Computed values

## elementary step ScBr3* → ScBr2* + Br* on Al3Sc(111) (Al/Sc termination, CH3CH(CH2)CH3 precoverage 3.4 nm⁻²), 1.16 nm² cell
r2SCAN+rVV10//rev-vdW-DF2 results
remark: the same calculation in rev-vdW-DF2 missed its lab check on clean surfaces' barriers; the layer rearranges into a higher form than its reference, and a lower one may exist; the barrier may be too high, as the path starts above the reactants' lowest state; the saddle has no imaginary mode on a rigid slab
E_TS − E_IS, with the adsorbed reactant as initial state: 0.60 eV